First-principles data

[DFT (r2SCAN)] inverse trirutile Cr₂WO₆, (100) surface: γ_surf = 1.50 J m-2
[r2SCAN+rVV10] PdRh₂Nb₄Te₁₂ [C2/m, No. 12], (401̄) surface: γ_surf = 0.29 J m-2
[r2SCAN+rVV10] BaAg₂SnS₄ [I222, No. 23], (011) surface: γ_surf = 0.57 J m-2
[r2SCAN+rVV10] Cs₃(SeH)Se [P2₁/c, No. 14], (011) surface: γ_surf = 0.22 J m-2
[DFT (r2SCAN)] Zr4PdGa [I422], (332) surface: γ_surf = 1.75 J m-2
[r2SCAN+rVV10] Tl₃GdBr₆ [C2, No. 5], (111) surface: γ_surf = 0.21 J m-2
[r2SCAN+rVV10] Li₃Ba₂NbN₄ [C2/c, No. 15], (111̄) surface (remark: perhaps lowered by a distortion): γ_surf = 0.93 J m-2
[DFT (r2SCAN)] Li₂Pt₅Si₃ [Cmc2₁, No. 36], (041) surface: γ_surf = 1.28 J m-2